Simulation summary

CoNi5 (P-62m) by PET-OMat-S (machine-learned potential) => shear modulus (VRH average) 84.93 GPa, Hill-averaged Young's modulus 222.8 GPa, C<sub>11</sub> 328.7 GPa, C<sub>12</sub> 145.6 GPa, C<sub>13</sub> 115.9 GPa, C<sub>33</sub> 363.2 GPa
Mo<sub>3</sub>Pt<sub>5</sub> (Pbam, orthorhombic) by MEAM (force field) => shear modulus (VRH average) 80.51 GPa, Hill-averaged Young's modulus 218.9 GPa, relative energy vs. the P4/mmm polymorph -40.23 meV/atom, Hill-averaged Poisson ratio 0.360, longitudinal wave velocity of the polycrystalline aggregate 4.558 km/s, polycrystalline transverse sound velocity 2.134 km/s
ordered HgS<sub>0.25</sub>Se<sub>0.5</sub>Te<sub>0.25</sub> (C2, monoclinic) by Stillinger-Weber (force field) => shear modulus (VRH average) 18.37 GPa, Hill-averaged Young's modulus 49.35 GPa, maximum zone-centre phonon frequency ω<sub>max</sub> of the modelled cell 332.2 cm⁻¹, energy per atom referenced to the P-4m2 atomic arrangement -0.289 meV/atom, Hill-averaged Poisson ratio 0.343, longitudinal wave velocity of the polycrystalline aggregate 3.079 km/s
Ni<sub>4</sub>RhAl<sub>5</sub> (P4/mmm, tetragonal) by PET-OMat-S (machine-learned potential) => shear modulus (VRH average) 77.51 GPa, Hill-averaged Young's modulus 200.8 GPa, C<sub>11</sub> 224.9 GPa, C<sub>12</sub> 128.8 GPa, C<sub>13</sub> 138.0 GPa, C<sub>33</sub> 213.1 GPa
Cu<sub>2</sub>ZnPbSe<sub>3</sub>Te (Cm, monoclinic) by SevenNet-l3i5 (machine-learned potential) => shear modulus (VRH average) 11.26 GPa, Hill-averaged Young's modulus 31.33 GPa, Hill-averaged Poisson ratio 0.392, longitudinal wave velocity of the polycrystalline aggregate 3.223 km/s, polycrystalline transverse sound velocity 1.360 km/s, Debye temperature from elastic constants 154.4 K
Ta2Mo9 (C2/m) by PET-OMat-S (machine-learned potential) => shear modulus (VRH average) 102.9 GPa, Hill-averaged Young's modulus 270.2 GPa, Hill-averaged Poisson ratio 0.313, longitudinal wave velocity of the polycrystalline aggregate 5.752 km/s, polycrystalline transverse sound velocity 3.000 km/s, Debye temperature from elastic constants 395.1 K
Fe<sub>7</sub>Pt (I4/mmm, tetragonal) by EAM (force field) => shear modulus (VRH average) 88.55 GPa, Hill-averaged Young's modulus 232.1 GPa, C<sub>11</sub> 354.0 GPa, C<sub>12</sub> 94.26 GPa, C<sub>13</sub> 169.2 GPa, C<sub>33</sub> 265.7 GPa
Cd3HgS2Se2 (R3m) by Stillinger-Weber (force field) => shear modulus (VRH average) 31.75 GPa, Hill-averaged Young's modulus 80.73 GPa, C<sub>11</sub> 104.3 GPa, C<sub>12</sub> 37.77 GPa, C<sub>13</sub> 34.39 GPa, C<sub>33</sub> 107.5 GPa
vacancy-ordered double perovskite Cs2TeCl6 (Fm-3m) by GGA-PBEsol => shear modulus (VRH average) 6.18 GPa, Hill-averaged Young's modulus 15.63 GPa, C<sub>11</sub> 17.62 GPa, C<sub>12</sub> 7.73 GPa, C<sub>44</sub> 7.18 GPa
Ba<sub>3</sub>GeO (Pm-3m, cubic) by MACE-MPA-0 (machine-learned potential) => shear modulus (VRH average) 21.99 GPa, Hill-averaged Young's modulus 55.99 GPa, C<sub>11</sub> 78.57 GPa, C<sub>12</sub> 22.39 GPa, C<sub>44</sub> 18.66 GPa, Hill-averaged Poisson ratio 0.273
CaHfN<sub>2</sub> (Pmmn, orthorhombic) by PET-OMat-S (machine-learned potential) => shear modulus (VRH average) 30.44 GPa, Hill-averaged Young's modulus 83.93 GPa, Hill-averaged Poisson ratio 0.379, longitudinal wave velocity of the polycrystalline aggregate 4.922 km/s, polycrystalline transverse sound velocity 2.175 km/s, Debye temperature from elastic constants 290.6 K
Cs2VCl5Br (I4mm) by PET-OMat-S (machine-learned potential) => shear modulus (VRH average) 3.38 GPa, Hill-averaged Young's modulus 8.95 GPa, C<sub>11</sub> 16.01 GPa, C<sub>12</sub> 4.68 GPa, C<sub>13</sub> 6.27 GPa, C<sub>33</sub> 10.59 GPa